DFT results

c-silicon, zinc in an interstitial position, charge +1, spin 1/2, about Td symmetry, nucleus: Si with 4 Si at 2.35 to 2.36 Å, 4.54 Å from the atom with the most spin, mean of 12 alike
functional: PBEsol on HSE06 geometries
remark: probably depends on the cell's size; the isotropic part lacks core polarization
isotropic ²⁹Si hyperfine parameter A_iso: -1.96 MHz
anisotropic part b of the silicon-29 hyperfine interaction (where A∥ = a + 2b): -0.84 MHz